Calculated properties

Crystal; Symmetry; Functional; Remark; Mean electron effective mass [m_e]
tetragonal NaLiSe; P4/nmm, #129; DFT (LDA); -; 0.22
rhombohedral Pb3HgSe2Te2; R3m, #160; DFT (r2SCAN); -; 0.21
monoclinic Ag2Al2S3Se; C2, #5; DFT (r2SCAN); -; 0.22
tetragonal Be2Mg2SeTe3; P-4m2, #115; DFT (PBEsol); -; 0.29
monoclinic HgZn2SSe2; Cm, #8; DFT (r2SCAN); -; 0.10
orthorhombic In3Al2P4As; Imm2, #44; DFT (PBEsol); -; 0.11
orthorhombic Al3PAsSb; C222, #21; r²SCAN+rVV10; -; 0.31
monoclinic TlAlPAs; Cm, #8; DFT (LDA); doubtful: the gap is so narrow that the bands may be inverted; 0.04
triclinic Al4TeSeS2Br4; P1, #1; r²SCAN+D3(BJ); doubtful; 0.48
Cd4HgSe5; I-4m2; DFT (r2SCAN); -; 0.07
RbCaSbCl6; P312; optB86b-vdW; -; 1.06
trigonal magnesium germanium nitride; P3m1, #156; DFT (r2SCAN); -; 0.16
tetragonal Sc2GaAlN4; I-4, #82; BEEF-vdW; -; 2.19
Bi2VSbO8; I-4; DFT (PBEsol); doubtful: two programs disagree under PBEsol; 2.76
monoclinic Ba4Zn2Sb3P; Cm, #8; EV93; -; 0.76
Ag2CaSnCl6; R3; DFT (LDA); -; 1.86
rhombohedral ordered In0.8Al0.2Sb; R3m, #160; DFT (r2SCAN); -; 0.02
BaHfS3; C2/m; M11-L; -; 0.41
monoclinic Rb2TlInBr4; P2/m, #10; DFT (LDA); -; 0.41
trigonal Ca2In2Se5; P-3m1, #164; r²SCAN+D3(BJ); -; 0.15
ZrSn2S5Se; P3m1; GLLB-SC; -; 0.57
trigonal ScGaAlN3; P3m1, #156; DFT (PBEsol); -; 0.46
tetragonal In4BP5; I-4m2, #119; EV93; doubtful; 0.34
MgCd3S2Te2; Amm2; HLE16; -; 0.23
rhombohedral Ti2Pt2GeC; R3m, #160; EV93; -; 0.46
orthorhombic Ca3TaN3; Cmcm, #63; DFT (PBEsol); -; 0.69
monoclinic InGaAlAs3; Cc, #9; DFT (PBEsol); -; 0.04
monoclinic K2InI5; C2, #5; mBEEF; -; 0.62
trigonal BaSrAlGa3O8; P3, #143; DFT (r2SCAN); -; 0.38
tetragonal KInH2F4; I422, #97; DFT (PBEsol); -; 0.87
orthorhombic LiZrNO; Pmmn, #59; OFR2; -; 0.70
monoclinic SrCF; C2/m, #12; SOGGA11; -; 1.29